DFT results

With r2SCAN meta-GGA, we obtain for the V_C–N complex in niobium carbide in Fm-3m (N adjacent to 6 Nb) a shortest N-Nb distance of 2.32 Å and a distance of N from the nearest ideal C site (a vacated one) of 0.00 Å.